- boron nitride in F-43m, #216: diffusion Monte Carlo on cohesion (with LDA's fixed nodes) diffusion Monte Carlo cohesive energy 6.82 eV/atom [experimental value: cohesive energy = 309 kcal/mol, or 6.7 eV per atom (cubic, four-coordinate structure)]
- MgGeN2 in I-42d: diffusion Monte Carlo on cohesion (with LDA's fixed nodes) diffusion Monte Carlo cohesive energy 4.49 eV/atom